Calculated properties

With BLYP, we obtain for neutral antisite Mn on the Sn sublattice in SnMn2ZnO6 in R3 (40-atom cell) a theoretical maximum gap around the Fermi energy of 0.483 eV and a theoretical E_LUMO − E_HOMO of 0.137 eV. With LDA, we obtain for the (0 1 0) surface of Zn3Hg2Te5 in Cm (6.6 Å film) an EA of 3.9 eV. With r2SCAN+SOC, we obtain for the (11-20) surface of CuPtNb in P-6m2 (8.6 Å film) an average DOS within approximately ±0.2 eV of the Fermi level of 0.820 states/eV per atom. Calculations on Al2PAs in R-3m with LDA yield an average DOS within approximately ±0.4 eV of the Fermi level of 0.327 states/eV per atom. With SevenNet-l3i5 (machine-learned potential), we obtain for Pu4S3OF4 in I-42m a formation energy from the elements of -2.7 eV atom⁻¹. Calculations on the (0 0 1) surface of Cu8Ni in I4/mmm (7.1 Å film) with GGA-PBEsol (remark: doubtful) yield an average DOS within approximately ±0.2 eV of the Fermi level of 0.383 states/eV per atom. Calculations on the (1 0 1) surface of Al5Ni4Ru in P4/mmm (11.4 Å film) with LDA yield a vacuum work function of 4.6 eV. Calculations on MgBaO2 in P3_121 with rigid-ion Morse (force field) yield an elastic tensor component C44 of 31.12 GPa, a VRH Poisson's ratio of 0.335, a polycrystalline longitudinal sound velocity of 4.736 km s⁻¹, a vt (polycrystal) of 2.357 km s⁻¹ and a ΘD (elastic) of 303.8 K. Calculations on a neutral Ce vacancy in CeNiSb2 in P4/nmm (32-atom cell, from the pure elements) with optPBE-vdW (remark: doubtful: it includes the strain energy of another functional's geometry) yield a ΔEf of 3.6 eV. Calculations on a neutral Co-site vacancy (next to 9 Co and 3 Ni) in Ni3Co4 in P6_3/m (28-atom cell) with SOGGA yield an average DOS within approximately ±0.4 eV of the Fermi level of 1.117 states/eV per atom, a spin polarization P close to the Fermi level of -67.67 %, a total magnetic moment per cell of 33.03 μB and a largest single-site spin moment (m_max) of 1.728 μB. With GGA-PBEsol, we obtain for Cu substituting for Cd in Cd2OSe in I-42d (1 in 16) a theoretical E_LUMO − E_HOMO of 0.000 eV. Calculations on a thin (001)-oriented layer of GaInCa3 (about 8 Å thick ({110} on the underlying tetragonal axes), with Y for the outermost Ca) with GGA-PBEsol (remark: doubtful) yield an average DOS within approximately ±0.2 eV of the Fermi level of 0.964 states/eV per atom.